Computed values

[r2SCAN] amorphous InGaZnO4 of low density (5.24 g/cm³), In atom (bonded to 5 O; 3.79 Å from the defect) at an O vacancy holding two H (charge 0; as two H on metals; the missing O was bonded to 1 In, 1 Ga and 1 Zn; nearest metals Ga at 1.7 Å, Zn at 1.8 Å, In at 2.7 Å, Zn at 2.8 Å and In at 3.5 Å) (remark: not checked against measurements; a learned potential made the glass; with the core hole its sign may differ): ΔEB(In 1s, initial state) with respect to the pristine-film In average = 0.21 eV, initial-state In 1s core-level shift (CLS) from the same atom's binding energy in the pristine structure = -0.06 eV